With HISS, we obtain for AlZn2Y4Li (space group R-3m) a V/N of 23.8 A^3/atom.
Calculations on Zn2Rh3Sb (space group P-3m1) with HSE06 hybrid DFT yield a second-order elastic constant C33 of 302.2 GPa, a second-order elastic constant C44 of 55.91 GPa, a Poisson's ratio (Voigt–Reuss–Hill average) of 0.345, a polycrystalline P-wave velocity of 5.080 km s⁻¹, an aggregate shear-wave velocity V_S of 2.469 km s⁻¹ and a Debye temperature from elastic wave velocities of 339.1 K.
With rVV10, we obtain for ordered Ga2Se1.5Te1.5 (space group Cm) (remark: doubtful: it relaxed to a cell whose proportions differ from the given one's by over 8%) an E_f of -0.28 eV per atom.
Calculations on KMg4Sb3 (space group R-3m) (+3% biaxial strain in the (0001) plane) with DFT (PBEsol) yield an E(ε) − E(0) of 12.90 meV/atom and a mean in-plane stress (negative in compression) of 2.185 GPa.
Calculations on As4TeSe3Cl4 (space group P1) with rVV10 yield a V/N of 26.2 A^3/atom.
With r2SCAN meta-GGA, we obtain for ordered In0.2Ga0.2Al0.6N (space group Imm2) a V/N of 11.5 A^3/atom.
With DFT-LDA, we obtain for ordered Cd2Si0.5Ge0.5O4 (space group F-43m) a harmonic average of the effective mass of holes over crystal directions of 1.185 m₀.
Calculations on AlPdTiLi (space group F-43m) with BEEF-vdW yield a CBM effective mass of 1.82 m₀.
Calculations on BaNa2SiS4 (space group I-42m) with SCAN yield a V/N of 24.4 A^3/atom.
With MACE-MPA-0 (machine-learned potential), we obtain for SnPtPd2 (space group P4/mmm) ((001) in-plane biaxial strain of -4.5%) (remark: without LO-TO splitting) a highest optical phonon frequency at Γ of 216 cm-1.
With r2SCAN+rVV10, we obtain for ordered TiS0.4Se1.2Te0.4 (space group P3m1) a V/N of 22.6 A^3/atom.
Calculations on ordered In0.75Ga0.25Te0.25Se0.75 (space group Pm) with optB88-vdW yield a CBM effective mass of 0.25 m₀.
With PET-MAD-S 1.6+D3(BJ) (machine-learned potential), we obtain for CsRbAuBr (space group F-43m) (remark: without LO-TO splitting) a highest optical phonon frequency at Γ of 79 cm-1.
With PET-MAD-S 1.6 (machine-learned potential), we obtain for AgSeF6 (space group Fm-3m) a lowest optical phonon frequency at Γ (imaginary shown as negative) of -40.43 cm-1.
Calculations on chalcopyrite LiInSe2 (space group I-42d) with r2SCAN meta-GGA (remark: without LO-TO splitting) yield a highest optical phonon frequency at Γ of 344 cm-1.
Calculations on ordered In0.25Ga0.25Al0.5P (space group P-42m) with DFT (PBEsol) yield an E_f of -0.43 eV per atom.